Calculated properties

With binary-encounter-Bethe (BEB) theory on G0W0 levels//ωB97X-D3(BJ), we obtain for gaseous BH2(OtBu) (name: (tert-butoxy)borane) (remark: not checked against measurements) an electron-impact ionization rate constant (Maxwellian EEDF, Te = 2 eV) of 1.8e-16 m³/s, an electron-impact ionization rate constant (Maxwellian EEDF, Te = 3 eV) of 2e-15 m³/s, an electron-impact ionization rate constant (Maxwellian EEDF, Te = 5 eV) of 1.6e-14 m³/s and an electron-impact ionization rate constant (Maxwellian EEDF, Te = 10 eV) of 9.6e-14 m³/s.
With binary-encounter-Bethe (BEB) theory on Hartree-Fock orbitals with an ωB97M-V threshold, we obtain for gaseous YEt2(OH) (name: diethyl(hydroxo)yttrium) (remark: not checked against measurements) an electron-impact ionization rate constant (Maxwellian EEDF, Te = 2 eV) of 8.6e-16 m³/s, an electron-impact ionization rate constant (Maxwellian EEDF, Te = 3 eV) of 5.2e-15 m³/s, an electron-impact ionization rate constant (Maxwellian EEDF, Te = 5 eV) of 2.8e-14 m³/s and an electron-impact ionization rate constant (Maxwellian EEDF, Te = 10 eV) of 1.3e-13 m³/s.
With binary-encounter-Bethe (BEB) theory on G0W0 levels//ωB97X-D3(BJ), we obtain for gaseous IrCp(SMe2) (name: (cyclopentadienyl)(dimethyl sulfide)iridium) (remark: not checked against measurements; a ground state's spin is unsure) an electron-impact ionization rate constant (Maxwellian EEDF, Te = 2 eV) of 3.9e-15 m³/s, an electron-impact ionization rate constant (Maxwellian EEDF, Te = 3 eV) of 1.8e-14 m³/s, an electron-impact ionization rate constant (Maxwellian EEDF, Te = 5 eV) of 7.5e-14 m³/s and an electron-impact ionization rate constant (Maxwellian EEDF, Te = 10 eV) of 2.9e-13 m³/s.
Calculations on gaseous AlH2(SiH3) (name: dihydrido(silyl)aluminium) with binary-encounter-Bethe (BEB) theory on G0W0 levels//ωB97X-D3(BJ) (remark: not checked against measurements) yield an electron-impact ionization rate constant (Maxwellian EEDF, Te = 2 eV) of 3.1e-16 m³/s, an electron-impact ionization rate constant (Maxwellian EEDF, Te = 3 eV) of 2.6e-15 m³/s, an electron-impact ionization rate constant (Maxwellian EEDF, Te = 5 eV) of 1.6e-14 m³/s and an electron-impact ionization rate constant (Maxwellian EEDF, Te = 10 eV) of 7.8e-14 m³/s.
Calculations on gaseous SnCl2(AsH3) (name: (arsine)dichlorotin) with binary-encounter-Bethe (BEB) theory on G0W0 levels//ωB97X-D3(BJ) (remark: not checked against measurements) yield an electron-impact ionization rate constant (Maxwellian EEDF, Te = 2 eV) of 6.4e-16 m³/s, an electron-impact ionization rate constant (Maxwellian EEDF, Te = 3 eV) of 5e-15 m³/s, an electron-impact ionization rate constant (Maxwellian EEDF, Te = 5 eV) of 3e-14 m³/s and an electron-impact ionization rate constant (Maxwellian EEDF, Te = 10 eV) of 1.4e-13 m³/s.
Calculations on gaseous InF2Cl (name: chlorodifluoroindium) with binary-encounter-Bethe (BEB) theory on G0W0 levels//ωB97X-D3(BJ) (remark: not checked against measurements) yield an electron-impact ionization rate constant (Maxwellian EEDF, Te = 2 eV) of 7.1e-17 m³/s, an electron-impact ionization rate constant (Maxwellian EEDF, Te = 3 eV) of 8.8e-16 m³/s, an electron-impact ionization rate constant (Maxwellian EEDF, Te = 5 eV) of 7.7e-15 m³/s and an electron-impact ionization rate constant (Maxwellian EEDF, Te = 10 eV) of 4.9e-14 m³/s.
Calculations on gaseous PPhCl2 (name: dichloro(phenyl)phosphine) with binary-encounter-Bethe (BEB) theory on G0W0 levels//ωB97X-D3(BJ) (remark: not checked against measurements) yield an electron-impact ionization rate constant (Maxwellian EEDF, Te = 2 eV) of 6.8e-16 m³/s, an electron-impact ionization rate constant (Maxwellian EEDF, Te = 3 eV) of 5.4e-15 m³/s, an electron-impact ionization rate constant (Maxwellian EEDF, Te = 5 eV) of 3.4e-14 m³/s and an electron-impact ionization rate constant (Maxwellian EEDF, Te = 10 eV) of 1.7e-13 m³/s.
With binary-encounter-Bethe (BEB) theory on G0W0 levels//ωB97X-D3(BJ), we obtain for gaseous Ta(NtBu)(NEt2) (name: (tert-butylimido)(diethylamido)tantalum) (remark: not checked against measurements) an electron-impact ionization rate constant (Maxwellian EEDF, Te = 2 eV) of 3.1e-15 m³/s, an electron-impact ionization rate constant (Maxwellian EEDF, Te = 3 eV) of 1.5e-14 m³/s, an electron-impact ionization rate constant (Maxwellian EEDF, Te = 5 eV) of 6.7e-14 m³/s and an electron-impact ionization rate constant (Maxwellian EEDF, Te = 10 eV) of 2.8e-13 m³/s.
Calculations on gaseous BCl (name: boron monochloride) with binary-encounter-Bethe (BEB) theory on G0W0 levels//ωB97X-D3(BJ) (remark: not checked against measurements) yield an electron-impact ionization rate constant (Maxwellian EEDF, Te = 2 eV) of 1.4e-16 m³/s, an electron-impact ionization rate constant (Maxwellian EEDF, Te = 3 eV) of 1.1e-15 m³/s, an electron-impact ionization rate constant (Maxwellian EEDF, Te = 5 eV) of 7.4e-15 m³/s and an electron-impact ionization rate constant (Maxwellian EEDF, Te = 10 eV) of 3.8e-14 m³/s.
Calculations on gaseous NiOF (name: fluorooxonickel) with binary-encounter-Bethe (BEB) theory on G0W0 levels//ωB97X-D3(BJ) (remark: not checked against measurements) yield an electron-impact ionization rate constant (Maxwellian EEDF, Te = 2 eV) of 4.5e-17 m³/s, an electron-impact ionization rate constant (Maxwellian EEDF, Te = 3 eV) of 5.5e-16 m³/s, an electron-impact ionization rate constant (Maxwellian EEDF, Te = 5 eV) of 4.7e-15 m³/s and an electron-impact ionization rate constant (Maxwellian EEDF, Te = 10 eV) of 3e-14 m³/s.
With binary-encounter-Bethe (BEB) theory on G0W0 levels//ωB97X-D3(BJ), we obtain for gaseous FeH (name: iron monohydride) (remark: not checked against measurements) an electron-impact ionization rate constant (Maxwellian EEDF, Te = 2 eV) of 4.8e-16 m³/s, an electron-impact ionization rate constant (Maxwellian EEDF, Te = 3 eV) of 2.5e-15 m³/s, an electron-impact ionization rate constant (Maxwellian EEDF, Te = 5 eV) of 1.1e-14 m³/s and an electron-impact ionization rate constant (Maxwellian EEDF, Te = 10 eV) of 4.3e-14 m³/s.
Calculations on gaseous CrS (name: chromium monosulfide) with binary-encounter-Bethe (BEB) theory on G0W0 levels//ωB97X-D3(BJ) (remark: not checked against measurements; spin-contaminated) yield an electron-impact ionization rate constant (Maxwellian EEDF, Te = 2 eV) of 8.8e-16 m³/s, an electron-impact ionization rate constant (Maxwellian EEDF, Te = 3 eV) of 5e-15 m³/s, an electron-impact ionization rate constant (Maxwellian EEDF, Te = 5 eV) of 2.3e-14 m³/s and an electron-impact ionization rate constant (Maxwellian EEDF, Te = 10 eV) of 8.9e-14 m³/s.
Calculations on gaseous PdI2 (name: palladium diiodide) with binary-encounter-Bethe (BEB) theory on G0W0 levels//ωB97X-D3(BJ) (remark: not checked against measurements) yield an electron-impact ionization rate constant (Maxwellian EEDF, Te = 2 eV) of 1e-15 m³/s, an electron-impact ionization rate constant (Maxwellian EEDF, Te = 3 eV) of 6.9e-15 m³/s, an electron-impact ionization rate constant (Maxwellian EEDF, Te = 5 eV) of 3.6e-14 m³/s and an electron-impact ionization rate constant (Maxwellian EEDF, Te = 10 eV) of 1.5e-13 m³/s.
Calculations on gaseous RuCpEt (name: (cyclopentadienyl)(ethyl)ruthenium) with binary-encounter-Bethe (BEB) theory on G0W0 levels//ωB97X-D3(BJ) (remark: not checked against measurements) yield an electron-impact ionization rate constant (Maxwellian EEDF, Te = 2 eV) of 2.2e-15 m³/s, an electron-impact ionization rate constant (Maxwellian EEDF, Te = 3 eV) of 1.2e-14 m³/s, an electron-impact ionization rate constant (Maxwellian EEDF, Te = 5 eV) of 5.4e-14 m³/s and an electron-impact ionization rate constant (Maxwellian EEDF, Te = 10 eV) of 2.2e-13 m³/s.
Calculations on gaseous HfCl3(SMe) (name: trichloro(methanethiolato)hafnium) with binary-encounter-Bethe (BEB) theory on G0W0 levels//ωB97X-D3(BJ) (remark: not checked against measurements) yield an electron-impact ionization rate constant (Maxwellian EEDF, Te = 2 eV) of 4.5e-16 m³/s, an electron-impact ionization rate constant (Maxwellian EEDF, Te = 3 eV) of 4.2e-15 m³/s, an electron-impact ionization rate constant (Maxwellian EEDF, Te = 5 eV) of 2.9e-14 m³/s and an electron-impact ionization rate constant (Maxwellian EEDF, Te = 10 eV) of 1.5e-13 m³/s.
With binary-encounter-Bethe (BEB) theory on G0W0 levels//ωB97X-D3(BJ), we obtain for gaseous Pd(CO)2 (name: dicarbonylpalladium) (remark: not checked against measurements) an electron-impact ionization rate constant (Maxwellian EEDF, Te = 2 eV) of 6e-16 m³/s, an electron-impact ionization rate constant (Maxwellian EEDF, Te = 3 eV) of 3.8e-15 m³/s, an electron-impact ionization rate constant (Maxwellian EEDF, Te = 5 eV) of 2e-14 m³/s and an electron-impact ionization rate constant (Maxwellian EEDF, Te = 10 eV) of 9.1e-14 m³/s.
Calculations on gaseous SH(NMe2) (name: (dimethylamido)hydridosulfur) with binary-encounter-Bethe (BEB) theory on G0W0 levels//ωB97X-D3(BJ) (remark: not checked against measurements) yield an electron-impact ionization rate constant (Maxwellian EEDF, Te = 2 eV) of 4e-16 m³/s, an electron-impact ionization rate constant (Maxwellian EEDF, Te = 3 eV) of 3e-15 m³/s, an electron-impact ionization rate constant (Maxwellian EEDF, Te = 5 eV) of 1.8e-14 m³/s and an electron-impact ionization rate constant (Maxwellian EEDF, Te = 10 eV) of 9e-14 m³/s.
With binary-encounter-Bethe (BEB) theory on G0W0 levels//ωB97X-D3(BJ), we obtain for gaseous BCl2(NCO) (name: dichloro(isocyanato)borane) (remark: not checked against measurements) an electron-impact ionization rate constant (Maxwellian EEDF, Te = 2 eV) of 1.4e-16 m³/s, an electron-impact ionization rate constant (Maxwellian EEDF, Te = 3 eV) of 1.6e-15 m³/s, an electron-impact ionization rate constant (Maxwellian EEDF, Te = 5 eV) of 1.3e-14 m³/s and an electron-impact ionization rate constant (Maxwellian EEDF, Te = 10 eV) of 7.6e-14 m³/s.
Calculations on gaseous MoHF3 (name: trifluorohydridomolybdenum) with binary-encounter-Bethe (BEB) theory on G0W0 levels//ωB97X-D3(BJ) (remark: not checked against measurements) yield an electron-impact ionization rate constant (Maxwellian EEDF, Te = 2 eV) of 1e-16 m³/s, an electron-impact ionization rate constant (Maxwellian EEDF, Te = 3 eV) of 9.7e-16 m³/s, an electron-impact ionization rate constant (Maxwellian EEDF, Te = 5 eV) of 7.5e-15 m³/s and an electron-impact ionization rate constant (Maxwellian EEDF, Te = 10 eV) of 4.6e-14 m³/s.
Calculations on gaseous MoCpF2 (name: (cyclopentadienyl)difluoromolybdenum) with binary-encounter-Bethe (BEB) theory on G0W0 levels//ωB97X-D3(BJ) (remark: not checked against measurements; a ground state's spin is unsure) yield an electron-impact ionization rate constant (Maxwellian EEDF, Te = 2 eV) of 5.5e-16 m³/s, an electron-impact ionization rate constant (Maxwellian EEDF, Te = 3 eV) of 3.9e-15 m³/s, an electron-impact ionization rate constant (Maxwellian EEDF, Te = 5 eV) of 2.4e-14 m³/s and an electron-impact ionization rate constant (Maxwellian EEDF, Te = 10 eV) of 1.2e-13 m³/s.
With binary-encounter-Bethe (BEB) theory on G0W0 levels//ωB97X-D3(BJ), we obtain for gaseous TaMe2 (name: dimethyltantalum) (remark: not checked against measurements) an electron-impact ionization rate constant (Maxwellian EEDF, Te = 2 eV) of 2e-15 m³/s, an electron-impact ionization rate constant (Maxwellian EEDF, Te = 3 eV) of 8.9e-15 m³/s, an electron-impact ionization rate constant (Maxwellian EEDF, Te = 5 eV) of 3.7e-14 m³/s and an electron-impact ionization rate constant (Maxwellian EEDF, Te = 10 eV) of 1.3e-13 m³/s.
With binary-encounter-Bethe (BEB) theory on G0W0 levels//ωB97X-D3(BJ), we obtain for gaseous RhI2 (name: rhodium diiodide) (remark: not checked against measurements; a ground state's spin is unsure) an electron-impact ionization rate constant (Maxwellian EEDF, Te = 2 eV) of 9.2e-16 m³/s, an electron-impact ionization rate constant (Maxwellian EEDF, Te = 3 eV) of 6.5e-15 m³/s, an electron-impact ionization rate constant (Maxwellian EEDF, Te = 5 eV) of 3.6e-14 m³/s and an electron-impact ionization rate constant (Maxwellian EEDF, Te = 10 eV) of 1.5e-13 m³/s.
Calculations on gaseous Sc(OAc)3 (name: tris(acetato)scandium) with binary-encounter-Bethe (BEB) theory on Hartree-Fock orbitals with an ωB97M-V threshold (remark: not checked against measurements) yield an electron-impact ionization rate constant (Maxwellian EEDF, Te = 2 eV) of 2.2e-16 m³/s, an electron-impact ionization rate constant (Maxwellian EEDF, Te = 3 eV) of 2.3e-15 m³/s, an electron-impact ionization rate constant (Maxwellian EEDF, Te = 5 eV) of 1.9e-14 m³/s and an electron-impact ionization rate constant (Maxwellian EEDF, Te = 10 eV) of 1.2e-13 m³/s.
With binary-encounter-Bethe (BEB) theory on G0W0 levels//ωB97X-D3(BJ), we obtain for gaseous Ge(OH)(OtBu) (name: (tert-butoxo)(hydroxo)germanium) (remark: not checked against measurements) an electron-impact ionization rate constant (Maxwellian EEDF, Te = 2 eV) of 3.5e-16 m³/s, an electron-impact ionization rate constant (Maxwellian EEDF, Te = 3 eV) of 3.1e-15 m³/s, an electron-impact ionization rate constant (Maxwellian EEDF, Te = 5 eV) of 2.2e-14 m³/s and an electron-impact ionization rate constant (Maxwellian EEDF, Te = 10 eV) of 1.2e-13 m³/s.